Calculated properties

According to PET-OMat-S (machine-learned potential), Sn substituting for B in CuBS2 (I-42d) (1 in 8) has a ΔE_sub of 1.9 eV.
At the SevenNet-0 (machine-learned potential) level, a P-on-As substitution in La4BiAs2 (P21/m) (site fraction 1/8) shows a ΔE_sub of -0.3 eV.
According to HSE06, a Ge-on-C substitution in CV2 (P-3m1) (site fraction 1/9) (remark: doubtful: it includes the strain energy of another functional's geometry) has a ΔE_sub of 5.0 eV.
According to PET-OMat-S (machine-learned potential), a Zr-on-Sc substitution in LaSc2Zn (P4/mmm) (site fraction 1/16) has a ΔE_sub of 0.3 eV.